Simulation summary

Q: What does GGA-PBEsol give for monoclinic Si4 Ta1 Ti2 Zr1 [#6]?
A: The D(E) averaged from about 0.2 eV below to about 0.2 eV above E_F is 0.461 states/eV per atom.

Q: What does GGA-PBEsol give for CoNiCuAl [P4mm]?
A: The D(E) averaged from about 0.2 eV below to about 0.2 eV above E_F is 0.893 states/eV per atom, the spin polarization near the Fermi level is -53.95 % and the max. atomic spin moment m_s is 1.451 μ_B.

Q: What does SCAN give for orthorhombic Si2 Ta1 Zr1 [#25] (on the lattice of TiTaSi2)?
A: The D(E) averaged from about 0.2 eV below to about 0.2 eV above E_F is 0.453 states/eV per atom and the Fermi velocity averaged over the Fermi surface is 6.282 10⁵ m/s.

Task: estimate the GGA-PBE result for trigonal ordered InAs₀.₂₅Sb₀.₇₅ [#156] (on the lattice of Ga4AsSb3).
Answer: D(E) averaged from about 0.2 eV below to about 0.2 eV above E_F 0.028 states/eV per atom

Task: estimate the GGA-PBE result for HfTaVN3 [P3m1].
Answer: D(E) averaged from about 0.2 eV below to about 0.2 eV above E_F 0.601 states/eV per atom

Task: estimate the GGA-PBEsol result for PtNiAl2 [Pmn21] (-3% biaxial strain in the (100) plane).
Answer: D(E) averaged from about 0.2 eV below to about 0.2 eV above E_F 0.328 states/eV per atom, strain energy 17.96 meV/atom and direction-averaged in-plane stress σ_ip (positive for tension) -7.108 GPa

Task: estimate the GGA-PBE result for monoclinic Co1 Ge1 Pt3 Si3 [#6] (+2% biaxial strain in the (010) plane, other dimensions held).
Answer: D(E) averaged from about 0.2 eV below to about 0.2 eV above E_F 0.319 states/eV per atom, strain energy 13.22 meV/atom and direction-averaged in-plane stress σ_ip (positive for tension) 6.945 GPa

Q: What does GGA-PBEsol give for hexagonal tungsten phosphide [#186]?
A: The D(E) averaged from about 0.2 eV below to about 0.2 eV above E_F is 0.649 states/eV per atom.